Computed values

Compound; Space group; Case; Theory; Remark; Result
RuAl (110) surface, bare before adsorption, with 12.0 × 10¹⁴ N atoms/cm² adsorbed; -; surface unit cell of 1.00 nm²; r²SCAN+rVV10; "a rebuilt layer, which a real surface needn't reach; r2SCAN+rVV10's magnetism here may be an artefact"; "mean Bader charge before modification of surface Al bonded to 1 N of the added atoms 2.16 e; mean net atomic charge (Bader) after modification, surface Al with 1 added N neighbors 2.17 e; ⟨d(Al–Ru)⟩ of the intact back bonds before modification for surface Al bonded to 1 of the added N atoms 2.573 Å; d_bb(Al–Ru), mean over intact back bonds, after modification, surface Al bonded to 1 added N 2.651 Å"
oxygen vacancy (V_O) in amorphous indium zinc oxide with In:Zn = 1:3; -; sample-averaged, Fermi level at the conduction band minimum (n-type limit), ½O2 reference; HISS; "a learned potential made the glass; not checked against measurements"; "E_form (q = +2, most stable site) 2.55 eV; E_form (q = 0, most stable site) 2.72 eV"
the gas-phase ion-pair formation e⁻ + CH2SH → H2CS⁺ + H⁻ + e⁻; -; parent molecule: sulfanylmethyl radical; B2GP-PLYP-D3(BJ)//ωB97X-D3(BJ); not checked against measurements; thermochemical reaction threshold ΔE(0 K) 10.55 eV
polar orthorhombic (Pca21) Hf0.5Zr0.5O2 with La on 6.25% of the cation sites and compensating vacancies on 1.56% of the O sites; -; (111) film at -1% biaxial strain, one quasi-random Hf15Zr15La2O63 cell, single domain, axis 1 the long one and 3 along the polarization as counted from fluorite; r²SCAN; not checked against measurements; "C44 87 GPa; C55 76 GPa; C66 111 GPa"
reaction Ni(acac)2(g) + 3/2 [Al(N(CH3)2)3]2(g) → NiAl(s) + 2 Al(N(CH3)2)2(acac)(g) + 5 CH3NCH2(g) + 5/2 H2(g); -; acac: acetylacetonate; ωB97M(2) with measured sublimation enthalpies and rev-vdW-DF2's formation energy of the solid; the same calculation in ωB97M-V missed its lab check; enthalpy change of the reaction at 298 K 4.92 eV
GaAs(100)-(2×2), ending in As-S pairs; -; "surface S atom (bonded to As and 2 Ga; 0.4 Å below the surface's top heavy atom; one of 4 alike)"; r²SCAN+rVV10; -; "sulfur–arsenic bond length 2.36 Å; sulfur–gallium bond length 2.44 Å"
amorphous In-Ga-Zn oxide (In:Ga:Zn = 1:3:2); -; "O atom (bonded to 2 In and 1 Ga; 1.90 Å from the defect) at an O vacancy (charge +2; the missing O was bonded to 2 In, 1 Ga and 1 Zn; nearest metals Ga at 2.1 Å, In at 2.3 Å, Zn at 2.5 Å, In at 2.7 Å and Ga at 3.6 Å)"; r²SCAN; "not checked against measurements; a learned potential made the glass; includes a lasting rearrangement of the glass; without the cell's charged background, about 0.2 eV higher per unit of positive charge; with the core hole its sign may differ"; "initial-state O 1s core-level binding energy shift relative to the O average in the defect-free film 0.32 eV; O 1s BE shift (initial state only, same atom, defective minus pristine) 0.27 eV"
rutile GeO2; -; molybdenum-on-germanium substitution, net charge +2 e; r²SCAN; such values missed their lab check; "mean initial-state O 1s binding energy shift of 2 atoms at 1.8 Å from the defect centre, relative to the pristine crystal 1.79 eV; mean O 1s BE shift vs. defect-free bulk in the initial-state approximation (2 atoms 1.9 Å from the defect centre, lower-valued of 2 groups at this distance) 1.25 eV; average initial-state O 1s core-level shift (CLS, binding-energy scale) from pristine bulk for 2 atoms in the shell 1.9 Å from the defect center, higher in value of the shell's 2 environments 1.35 eV; mean initial-state Ge 2p binding energy shift of 2 atoms at 3.0 Å from the defect centre, relative to the pristine crystal 0.87 eV; mean initial-state O 1s binding energy shift of 2 atoms at 3.2 Å from the defect centre, relative to the pristine crystal 0.72 eV; O 1s binding energy shift from the defect-free crystal in the initial-state approximation, for one atom 3.4 Å from the defect centre (lower value of 2 site types at this distance) 0.49 eV"
cleavage of hydrogen from surface-bound CH2C(CH2)NH2, with CH2C(CH2)NH and H both staying adsorbed, on θ-CuAl2(001) terminated by aluminum; -; -; rev-vdW-DF2; this method missed its lab check; activation energy from the adsorbed reactant 0.99 eV
hydroxylated α-Al2O3(0001), with 15.3 bridging OH per nm²; -; "surface O atom (bonded to H and 2 Al, and to Zn of the adsorbate; donating 2 H bonds to O; level with the adsorbate-free surface's top heavy atom) beside intact adsorbed ZnMe2, coverage 0.73 per nm²"; r²SCAN ΔSCF on r²SCAN+rVV10 geometries; its lab check passed, but had no case like this; "E_B(O 1s) (adsorbate-free surface E_vac = 0, calibrated to one experimental line) 535.81 eV; O 1s binding energy shift relative to the substrate peak 1.57 eV; O 1s core-level shift excluding final-state screening, relative to the same line of the substrate 1.14 eV; final-state term of ΔE_B(O 1s) relative to the substrate peak 0.43 eV"
Si-N hydrolysis in SiF3-NHSiH3 (SiN cluster model, aqueous, F⁻-assisted); -; associative pathway, 3 additional explicit waters, etchant concentration 1 mol/L; PBE0-D3(BJ)/SMD//B3LYP-D4; this method missed its lab check; "Gibbs free energy of the third intermediate (adduct) relative to the separated reactants at 25 °C -46.2 kJ/mol; G(TS4) − G(separated reactants) for Si-F cleavage at 25 °C 20.7 kJ/mol; Gibbs free energy of the fourth intermediate (adduct) relative to the separated reactants at 25 °C -19.2 kJ/mol; Gibbs energy of the fifth transition state relative to the separated reactants (Si-O forms, 25 °C) 7.8 kJ/mol; free-energy difference at 25 °C (fifth intermediate, an adduct, minus separated reactants) -17.7 kJ/mol; Gibbs energy of the sixth transition state relative to the separated reactants (Si-N breaks and H transfer, 25 °C) -5.5 kJ/mol"
amorphous In-Zn oxide (In:Zn = 1:5); -; "Zn atom (neighbours O at 1.95, 1.99 and 2.01 Å; H at 1.63 Å; nearest metal Zn at 2.81 Å; 1.63 Å from the defect) at an O vacancy holding one H (charge -1; as H on metal; the missing O was bonded to 4 Zn; nearest metals Zn at 1.8 Å, Zn at 1.9 Å, Zn at 2.2 Å, Zn at 2.8 Å and Zn at 3.4 Å)"; r²SCAN; "not checked against measurements; a learned potential made the glass; it may ionize in a larger cell; metals trap two of the electrons, and in HSE06 such forms are almost never as stable as charge +1; without the cell's charged background, about 0.2 eV higher per unit of positive charge; with the core hole its sign may differ"; "initial-state Zn 1s core-level binding energy shift relative to the Zn average in the defect-free film 0.36 eV; Zn 1s BE shift (initial state only, same atom, defective minus pristine) 0.29 eV"
β-Ga2O3; -; hydrogen–oxygen defect pair (H_i–O_i), charge +1, at a 3-fold site of O, C1 symmetry, local vibrational mode: the highest of 4, mainly a stretch of O-H; HSE06 at r²SCAN's lattice; rough, as the stretch pulls hard on its neighbours; vibrational wavenumber in the harmonic approximation using a cell with 80 sites and a single k point 2939 cm-1
the reaction CH3N* → CH2N* + H* on Mo/Si-terminated tetragonal MoSi2(110); -; -; rev-vdW-DF2; -; "breaking C-H bond distance at the TS 1.74 Å; TS imaginary mode frequency with a frozen slab (absolute value) 725 cm-1; q_Bader(ads) at the TS -1.45 e; ZPE difference between transition state and initial state -0.15 eV"
substitutional indium impurity on a host site 4.5 Å below the stepped (211) face of rhodium; -; -; rev-vdW-DF2; this method missed its lab check on pure metals; substitution energy E_sub with InH3 gas minus 3/2 H2 as the In reservoir and solid Rh as the Rh reservoir -2.14 eV
an isolated pair of neutral V and Ag atoms; -; lowest electronic state found, spin-unrestricted; scalar-relativistic r²SCAN; -; "number of excess majority-spin electrons at a distance of 0.6 Å 2; number of excess majority-spin electrons at a distance of 0.7 Å 4; number of excess majority-spin electrons at a distance of 0.8 Å 4; number of excess majority-spin electrons at a distance of 0.9 Å 4; number of excess majority-spin electrons at a distance of 1 Å 4; number of excess majority-spin electrons at a distance of 1.1 Å 4"
2H-MoS2; P63/mmc; C on S's site, 2H polytype, at the measured lattice, charge 0, atom: Mo with 1 C at 2.02 Å and 5 S at 2.41 to 2.44 Å, 2.0 Å from the defect; r²SCAN ΔSCF; such values missed their lab check, which had only other elements; "Mo 3d binding energy shift with respect to the pristine bulk -0.16 eV; initial-state contribution to the Mo 3d core-level shift relative to the perfect crystal -0.19 eV; final-state contribution to the Mo 3d core-level shift relative to the perfect crystal 0.03 eV"
CFO adsorbed on Ir(211); -; -; rev-vdW-DF2; -; "adsorbate net charge from Bader charge analysis -0.40 e; work function shift on adsorption at 1 adsorbate per 1.09 nm² 0.25 eV; ω_max of the adsorbate (harmonic) 1369 cm-1"
(101) surface of α-cristobalite SiO2 with a single-silanol density of 4.9 nm⁻²; -; "etch step (*O)3GeF + H2O(g) → (*O)2GeF(OH) + *OH (H2O breaking the Ge-O back bond; Ge in place of the reacting Si atom), 1.63 nm² supercell"; HSE06-D3(BJ)//r²SCAN+rVV10; "r2SCAN+rVV10 missed its lab check on barriers; a higher saddle may lie on the way"; "activation barrier relative to the adsorbed reactants 1.44 eV; saddle-point energy relative to the separated-reactant asymptote 0.77 eV; E_a,rev 0.76 eV"
Al(CH3)Cp adsorbed on Al-terminated Al3Ta(110); -; -; rev-vdW-DF2; -; "adsorbate net charge from Bader charge analysis -0.29 e; work function shift on adsorption at 1 adsorbate per 1.4 nm² -0.36 eV; ω_max of the adsorbate (harmonic) 3133 cm-1"
(10-14) facet of CoCl2; -; reaction Co* + 2 Cl* + 2 CH3OH(g) → Co vacancy + Co(OCH3)2(g) + 2 HCl(g) at a top Co atom (originally bonded to 5 Cl), surface unit cell of 1.49 nm²; RPBE//r²SCAN+rVV10; r2SCAN+rVV10 missed its lab check on which materials etch; overall reaction energy per removed atom 2.27 eV
gas-phase reaction AlH2(dmap) → AlH(CH3N(CH3)CH2CH(CH2)O) + H2; -; dmap: 1-dimethylamino-2-propoxide; r²SCAN+rVV10//PBE0-D3(BJ); not checked against measurements; enthalpy change for the reaction at 298 K 130.3 kJ/mol
transition state of the gas-phase abstraction Co(tmeda)Cl2 + H → Co(tmeda)Cl + HCl; -; "triplet path; tmeda: tetramethylethylenediamine"; ωB97X-D3(BJ); -; "magnitude of the imaginary wavenumber 34 cm-1; Co···H separation in the additional bonding contact between the reactants 1.76 Å; Mayer bond index of the additional Co–H bond joining the two reactants 0.22; total Hirshfeld charge of the reactant 1 fragment -0.09 e; total spin population on the atoms of the first reactant 2.01"
RuTi; Pm-3m; Ti migration by the vacancy mechanism, self-diffusion; optB86b-vdW on r²SCAN geometries; "not checked against measurements; activation energies built on it missed their lab check"; 3D migration barrier 2.57 eV